First-principles data

ReFe<sub>3</sub>Gd<sub>4</sub>Si<sub>4</sub> in I-42m by PET-OMat-S (machine-learned potential) (remark: without LO-TO splitting) -> highest optical phonon frequency at Γ 386 cm^-1
Bi<sub>2</sub>LuY in P4/mmm by LDA -> lowest zone-center optical phonon frequency (negative if imaginary) 46.00 cm^-1